{"formula": "coincidence interface of Al(111) with Ti(0001)", "case": "13:12 surface unit cells, twist angle 16.1°, in-plane strain in Ti of 0.2% and 0.2%", "xc": "r²SCAN", "remark": "not checked against measurements; an idealized interface; a lower structure may exist; the misfit has moved into the conductor", "work of cleaving inside the Al, leaving its interfacial layer attached [J/m^2]": 1.95}
{"formula": "HexSH adsorbed on bare Mo(110)", "case": "molecularly adsorbed at 0.89 per nm²", "xc": "r²SCAN+rVV10", "remark": "at best metastable, as a reacted form is lower in r2SCAN+rVV10", "length of the shortest adsorbate-to-surface S-Mo bond [Å]": 2.43, "largest-magnitude change in S-C bond length on adsorption (signed) [Å]": 0.025, "largest-magnitude change in S-H bond length on adsorption (signed) [Å]": 0.021, "largest-magnitude change in C-H bond length on adsorption (signed) [Å]": 0.020}
{"formula": "reaction cyclo[CH2CH2CH2CH2CH]* → cyclo[CH2CH2CH2CHCH]* + H* on N-terminated ε-TaN(10-11)", "xc": "harmonic transition-state theory on RPBE//rev-vdW-DF2", "log10 of the forward rate constant in s⁻¹ at 200 °C": 12.4, "log10 of the forward rate constant in s⁻¹ at 300 °C": 12.6, "log10 of the forward rate constant in s⁻¹ at 400 °C": 12.7, "300 °C reverse rate constant per site at unit coverages, log10(k/s⁻¹)": 7.1}
{"formula": "free-standing (111) slab of polar orthorhombic (Pca21) HfO2 with 8 cation layers", "case": "bulk P along [001], 4 surface oxygen per face per 45 Å² cell replaced, each by 2 fluorine atoms", "xc": "r²SCAN+rVV10", "remark": "not checked against measurements", "percent change in the distance between cation planes 7 and 8 with respect to the bulk (counting from the positively polarized surface) [%]": 14.6}
{"formula": "Si30B8O72 glass (a borosilicate with cation ratio B:Si = 4:15)", "case": "reaction B-O + HF → B-F + H-O of one molecule with one B-O bond, one representative 1.36 Å B–O bond in a 145° B–O–Si linkage, with 3 O ligands on the attacked B and 1 B and 1 Si on the leaving O", "xc": "PBE0-D3(BJ) on r²SCAN+rVV10 geometries", "remark": "the glass is a bond-switching model; the attacked bond doesn't fully break", "theoretical gamma-point energy gap of the simulation cell at the TS geometry [eV]": 8.21, "theoretical zone-centre energy gap of the cell at the product geometry [eV]": 8.08}
{"formula": "θ-aluminium oxide", "sg": "C2/m, #12", "case": "missing Al atom, charge 0, spin 3/2, on the Al site with 4 O at a mean 1.77 Å, about C2 symmetry, nucleus: O with 4 Al at 1.81 to 2.03 Å, 2.63 Å from the atom with the most spin, mean of 4 alike", "xc": "PBEsol on HSE06 geometries", "remark": "the ground state is unsure", "¹⁷O isotropic hyperfine coupling constant [MHz]": -1.47, "axial component of the ¹⁷O hyperfine tensor, (A∥ − A_iso)/2 [MHz]": -2.47, "C_Q(¹⁷O) [MHz]": -0.91, "integrated spin magnetization in the atom's Voronoi volume [electrons]": 0.043}
{"formula": "C diffusion along the coincidence interface of Rh(111) with Ti-terminated TiN(111)", "case": "matched at 16:13 surface cells, rotated by 13.9°, TiN strained by -0.4% and -0.4%", "xc": "RPBE", "remark": "the same calculation in r2SCAN missed its lab check; an idealized interface; metastable, as the host can rebuild around the defect", "E_segr vs the solute in its ground-state site in bulk Rh (<0 = bound) [eV]": -0.70}
{"formula": "cyclo[CH(CH2CH3)CH2CH2CH2CH2](ads) on Rh(111)", "xc": "RPBE//rev-vdW-DF2", "remark": "the same calculation in rev-vdW-DF2 missed its lab check", "adsorption energy, with more negative values meaning stronger binding [eV]": 0.46, "formation energy relative to CH4(g) and H2(g) [eV]": 6.12}
{"formula": "gas-phase reaction Ta(N(CH3)2)5 → Ta(CH3NCH2)(N(CH3)2)3 + HN(CH3)2", "xc": "ωB97M(2)//PBE0-D3(BJ)", "remark": "the same calculation in ωB97M-V missed its lab check on main-group barriers", "ΔH‡(298 K), single step [kJ/mol]": 143.7}
{"formula": "hydroxylated monoclinic ZrO2(-111) facet bearing 4.5 bridging OH groups per square nanometer", "case": "reaction O-H* + Ru(EtCp)2 → O-Ru(EtCp)* + EtCpH (Ru(EtCp)2 = bis(ethylcyclopentadienyl)ruthenium) at a full inhibitor layer of butanethiol (bound by BuSH + OH* → C4H9S* + H2O; 3.0 per nm²), less one molecule per cell,, in-plane cell area 1.33 nm², pressure of the gas 10 Pa", "xc": "transition-state theory on r²SCAN+rVV10", "remark": "not checked against measurements; from a constrained structure, not a true saddle; other bonds change too; with estimated vibrations", "log10 of the back-reaction rate constant in s⁻¹ at 250 °C": 11.8}
{"formula": "amorphous ternary oxide containing gallium and zinc in a mole ratio of 1 to 5", "case": "Zn atom (neighbours O at 1.94, 1.95 and 2.01 Å; nearest metal Zn at 2.97 Å; 1.95 Å from the defect) at an O vacancy (charge +1; the missing O was bonded to 1 Ga and 2 Zn; nearest metals Ga at 1.8 Å, Zn at 2.0 Å, Zn at 2.7 Å, Zn at 2.8 Å and Zn at 2.8 Å)", "xc": "HSE06 on r²SCAN geometries", "remark": "not checked against measurements; a learned potential made the glass; the isotropic part lacks core polarization; this form is never the stable one in HSE06", "⁶⁷Zn isotropic hyperfine parameter A_iso [MHz]": 65.6, "zinc-67 principal hyperfine parameter A of smallest magnitude [MHz]": 58.5, "intermediate-magnitude principal value of the ⁶⁷Zn hyperfine tensor [MHz]": 61.1, "zinc-67 principal hyperfine parameter A of largest magnitude [MHz]": 77.2}
{"formula": "amorphous SiO2 with 4.1 OH per nm²", "case": "reaction O-[C3H9Si]* + Mo(NtBu)2(NMe2)2 → O-Mo(NtBu)2(NMe2)* + [C3H9Si]NMe2 (Mo(NtBu)2(NMe2)2 = bis(tert-butylimido)bis(dimethylamido)molybdenum) at a full inhibitor layer of (dimethylamino)trimethylsilane (bound by SiMe3(NMe2) + H* → SiC3H9* + C2H7N; 2.8 per nm²), 1.45 nm² cell", "xc": "HSE06-D3(BJ)//r²SCAN+rVV10", "remark": "not checked against measurements; from a constrained structure, not a true saddle; one patch of a glass that a learned potential made; the slab has a lower form", "transition-state energy referenced to the reactants at infinite separation [eV]": 1.88, "activation barrier relative to the adsorbed state [eV]": 2.61}